DFT results

Within PBE, MgCd3S2Se2 (Cm) is found to have a theoretical minimum direct energy gap of 1.201 eV.

Within HSE06, HfTi3O8 (Cmmm) (-0.5% biaxial strain in the (001) plane) is found to have a theoretical minimum direct energy gap of 3.687 eV.